Calculations on a neutral v$_{As}$ center (site 2 of 4) in AlAs$_{4}$Ga$_{5}$Sb$_{2}$ (space group Pmm2) (24-atom supercell) with DFT-PBEsol (remark: doubtful) yield a cell spin magnetic moment of 0.318 μB and a largest on-site spin moment of 0.033 μB. Calculations on In substituting for Sn in Sr2SnO4 (space group Cmce) (1 in 4) with r²SCAN+rVV10 yield a cell spin magnetic moment of 1 μB and a largest on-site spin moment of 0.226 μB. Calculations on a neutral v$_{In}$ center (site 1 of 2) in Ga$_{3}$In$_{2}$PSb$_{4}$ (space group Cm) (30-atom supercell) with vdW-DF-cx (remark: doubtful) yield a cell spin magnetic moment of 0.334 μB and a largest on-site spin moment of 0.038 μB. With r²SCAN+D4, we obtain for a Sb$_{Te}$ center (site 2 of 2) in ordered Ba$_{0.5}$Sr$_{0.5}$Te (space group R3m) (1 of 14 replaced) a cell spin magnetic moment of 1 μB and a largest on-site spin moment of 0.535 μB. Calculations on a Ru$_{Ga}$ center in delafossite CuGaO$_{2}$ (Ru doping level: 25%) with mBJ yield a cell spin magnetic moment of 1 μB. Calculations on a Cd$_{In}$ center in GaInSeTe (space group P6$_{3}$mc) (1 of 8 replaced) with PBEsol+D3(BJ) (remark: doubtful) yield a cell spin magnetic moment of 0.476 μB and a largest on-site spin moment of 0.018 μB. With sX-LDA, we obtain for a S$_{O}$ center (next to 1 Mn) in MnO$_{8}$RuSr$_{4}$ (space group Cmmm) (1 of 16 replaced) (remark: not the ground state) a cell spin magnetic moment of 14 μB and a largest on-site spin moment of 3.998 μB. Calculations on a neutral v$_{Lu}$ center in BiLuO$_{4}$ (space group C2/c) (24-atom supercell) with SCAN+rVV10 yield a cell spin magnetic moment of 3 μB and a largest on-site spin moment of 0.702 μB. With r²SCAN+D4, we obtain for a neutral Li$_{i}$ center in Be$_{3}$CdS$_{7}$Zn$_{3}$ (space group R3m) (42-atom supercell) (remark: doubtful) a cell spin magnetic moment of 0.000 μB and a largest on-site spin moment of 0.000 μB. With PBEsol+D3(BJ), we obtain for a neutral Cs vacancy in Cs2BaI4 (space group C2/m) (28-atom cell) (remark: doubtful) a cell spin magnetic moment of 0.472 μB and a largest on-site spin moment of 0.123 μB. Calculations on a Cd$_{Ni}$ center (site 1 of 2) in alpha-MoNiO$_{4}$ (space group C2/m) (1 of 4 replaced) with WC yield a cell spin magnetic moment of 6 μB and a largest on-site spin moment of 1.565 μB. Calculations on a neutral v$_{Sb}$ center in CsLi$_{2}$Sb (space group Pmmn) (32-atom supercell) with DFT (LDA) (remark: doubtful) yield a cell spin magnetic moment of 0.497 μB and a largest on-site spin moment of 0.005 μB. With DFT-r2SCAN, we obtain for a neutral I$_{i}$ center in AcHgIO$_{6}$ (space group P312) (27-atom supercell) a cell spin magnetic moment of 1 μB and a largest on-site spin moment of 0.485 μB. Calculations on a Re$_{Al}$ center (site 1 of 2) in Al$_{2}$CaO$_{4}$ (space group P2$_{1}$/m) (1 of 8 replaced) with GAM yield a cell spin magnetic moment of 2 μB and a largest on-site spin moment of 1.577 μB. Calculations on a Co$_{Fe}$ center in FeKO$_{2}$ (space group I-42d) (1 of 8 replaced) with DFT-PBEsol yield a cell spin magnetic moment of 1 μB and a largest on-site spin moment of 3.252 μB. Calculations on a S$_{O}$ center (2-fold site) in GeNiO$_{4}$Zn (space group Cmcm) (1 of 16 replaced) with TM (remark: not the ground state) yield a cell spin magnetic moment of 8 μB and a largest on-site spin moment of 1.662 μB.